Calculated properties

wurtzite Al$_{0.67}$Sc$_{0.33}$N(0001) capacitor with short-circuited Mo(110) electrodes, 8 cation planes thick, ordered alloy with zigzag chains of the rarer cation, bcc Mo strained to fit the film, abrupt single-domain model, polarized from bottom to top, with one N vacancy in the layer of cation plane 3 from the bottom, one per 83 Å², neutral cell | RPBE on r²SCAN+rVV10 geometries (remark: not checked against measurements) | vacancy creation energy referred to N$_{2}$ at 0 K, with no correction: 3.57 eV